LDA gives ordered MgBr₁.₅I₀.₅ (P6̄m2, #187) a hole mass (harmonic mean over directions) of 1.666 m_e. PBE gives Nb₂LiNaO₆ (R3, #146) (strained +0.75% in shear between [0001] and [112̄0]) a hole mass (harmonic mean over directions) of 2.699 m_e, an energy relative to the unstrained cell of 0.063 meV/atom and a shear stress of 0.216 GPa. LDA gives ZrSiC₂ (P3m1, #156) (+1.6% biaxial strain parallel to (0001), zero out-of-plane strain) a hole mass (harmonic mean over directions) of 1.388 m_e. PBE+D3 predicts that ordered ZnS₀.₅Se₀.₅ (P3m1, #156) (-4.5% equibiaxial strain in (0001)) has a hole mass (harmonic mean over directions) of 0.319 m_e. LDA gives CdIn₂Se₄ (cadmium indium selenide) (P4̄2m, #111) (-0.5% equibiaxial strain in (001)) a hole mass (harmonic mean over directions) of 0.709 m_e. r²SCAN gives ordered Ga₀.₂₅Sc₀.₇₅N (P4̄3m, #215) a hole mass (harmonic mean over directions) of 2.430 m_e. PBE gives ordered MgTe₀.₂₅Se₀.₇₅ (R3m, #160) a hole mass (harmonic mean over directions) of 0.505 m_e, a shear modulus (Hill average) of 15.05 GPa, a Young's modulus (Hill average) of 40.27 GPa, an elastic constant C11 of 65.97 GPa and an elastic constant C12 of 30.89 GPa. r²SCAN+D3(BJ) gives Mg₃H₄O₅ (P3̄m1, #164) (+1% [11̄00] uniaxial strain) a hole mass (harmonic mean over directions) of 1.390 m_e, an energy relative to the unstrained cell of 0.363 meV/atom and a uniaxial stress, positive in tension of 1.862 GPa.